GGA-PBEsol predicts that the (010) surface of Zr5In (Cmmm) (6.8 Å film) has a density of states within about 0.2 eV of the Fermi level of 1.762 states/eV per atom. LDA predicts that a gold dopant on a platinum site (Au_Pt) in PtPd₃ (P-6m2) (with 25% gold) has a density of states within about 0.4 eV of the Fermi level of 1.608 states/eV per atom. GW (G0W0 from r2SCAN) gives a neutral sulfur antisite on the tin site (S_Sn) in Ca₂SnS₄ (Pbam) (simulation box of 28 atoms) a calculated widest gap near the Fermi level of 2.057 eV and a calculated gap between filled and empty levels of 2.057 eV. Experiment gives undoped Ca2SnS4 (orthorhombic) a band gap of 2.32 eV. HSE06+D3 gives ScBiSb₂S₃Te₃ (Pm) a density of 5.630 g/cm³, a mean distance to the nearest neighbour of 2.713 Å, a lattice constant a of 7.058 Å, a lattice constant b of 4.011 Å, a lattice constant c of 10.52 Å and a β of the conventional cell of 104.7 °. HSE predicts that a neutral indium antisite on the palladium site (In_Pd) (site 1 of 4) in Pd₉CuIn₂ (P4/mmm) (24-atom cell, chemical potentials of the pure elements) (remark: doubtful: it includes the strain energy of another functional's geometry) has a formation energy of -2.14 eV. GGA-PBEsol predicts that the (11-20) surface of YNi2In (R-3m) (4.4 Å film) has a surface energy of 1.22 J/m2. GGA-PBEsol gives a neutral aluminum antisite on the tin site (Al_Sn) in Ti₂AlSn (P4/mmm) (32-atom cell, chemical potentials of the pure elements) a formation energy of -0.15 eV. r²SCAN gives Sr3Y2Pt4 (C2/m) a volume of 27.5 Å³/atom.